SrPbGeO4(120) surface [P2_12_12_1]; r²SCAN; surface energy per unit area 0.68 J/m^2
MgSbF5(011) surface [P2_1/c]; r²SCAN; surface energy per unit area 0.42 J/m^2
Pb3Tb14Se24(310) surface [C2]; r2SCAN+rVV10; surface energy per unit area 0.74 J/m^2
Ag2SiSe3(110) surface [Cc]; r²SCAN (remark: may be polar); surface energy per unit area 0.30 J/m^2
InS(0001) surface [P3m1]; r2SCAN+rVV10; surface energy per unit area 0.08 J/m^2
Sc2MgO [R-3m], (10-11) surface; r²SCAN; surface energy per unit area 1.27 J/m^2
Na3SbO4(10-1) surface [P2/c]; r2SCAN+rVV10; surface energy per unit area 0.81 J/m^2
Li2MgCl4(101) surface [Imma]; r²SCAN; surface energy per unit area 0.24 J/m^2